Computed values

- Ca$_{3}$S$_{2}$Te (space group P$\bar{3}$m1, trigonal), (0001) in-plane biaxial strain of -0.75%: HSE06 theoretical electronic band gap 1.98 eV
- In2Al2P3As (space group P-4m2): B3LYP theoretical electronic band gap 2.40 eV
- Ba$_{3}$SrTa$_{2}$O$_{9}$ (space group P$\bar{3}$m1, trigonal), (0001) in-plane biaxial strain of +2%: HSE06 theoretical electronic band gap 4.71 eV
- Ti$_{2}$MoSi (space group P4$_{2}$/mmc, tetragonal): HSE06 theoretical electronic band gap 0.00 eV
- CsMg$_{4}$P$_{3}$ (space group P4/mmm, tetragonal): r2SCAN theoretical electronic band gap 1.75 eV
- Lu$_{3}$TeS$_{2}$ (space group P$\bar{3}$m1, trigonal), constrained to the La$_{3}$TeS$_{2}$ lattice: r2SCAN+SOC theoretical electronic band gap 0.00 eV
- CdSnSSe (space group P$\bar{6}$m2, hexagonal): HISS+SOC theoretical electronic band gap 0.55 eV
- half-Heusler TiPtGe: HSE06 theoretical electronic band gap 1.64 eV
- ordered Ti$_{0.5}$Hf$_{0.5}$Ga$_{3}$ (space group P4/mmm, tetragonal): MS2 theoretical electronic band gap 0.00 eV
- Be3ZnSe4 (space group P-43m), +1.5% biaxial strain in the (110) plane, other dimensions held: M05-2X theoretical electronic band gap 5.66 eV
- RuPdGa2 (space group Fm-3m): HISS theoretical electronic band gap 0.00 eV
- PtIn2 (space group Fm-3m), +2.25% uniaxial strain along [110]: r2SCAN theoretical electronic band gap 0.00 eV
- HgZn4STe4 (space group R3m), -0.5% uniaxial strain along [1-100]: r2SCAN theoretical electronic band gap 0.22 eV
- AgIn$_{2}$PS$_{2}$ (space group I$\bar{4}$m2, tetragonal), constrained to the AgIn$_{2}$AsS$_{2}$ lattice: PBEsol theoretical electronic band gap 0.00 eV
- InSnF$_{5}$ (space group Immm, orthorhombic), (001) in-plane biaxial strain of -0.75%: HSE06 theoretical electronic band gap 3.03 eV
- NaAlAsH (space group P6$_{3}$mc, hexagonal), uniaxially strained by -1% along [11$\bar{2}$0]: WC theoretical electronic band gap 1.84 eV
- Hf$_{4}$Nb$_{4}$ZnIn (space group Cmmm, orthorhombic): HSE06 theoretical electronic band gap 0.00 eV
- Lu2Mn3NiSn4 (space group C222): HSE06 theoretical electronic band gap 0.00 eV
- KN$_{3}$ (space group R$\bar{3}$m, rhombohedral): HSE06 theoretical electronic band gap 5.46 eV
- SrNiGe$_{2}$ (space group R$\bar{3}$m, rhombohedral): LDA theoretical electronic band gap 0.00 eV
- CoNiRu$_{4}$ (space group P4/mmm, tetragonal): TM theoretical electronic band gap 0.00 eV
- CuZnHgBSe4 (space group I-4): HSE06 theoretical electronic band gap 1.29 eV
- Cd8Al (space group I4/mmm): WC theoretical electronic band gap 0.00 eV
- BaPbC$_{4}$N$_{4}$S$_{4}$ (space group C2, monoclinic): r2SCAN theoretical electronic band gap 3.29 eV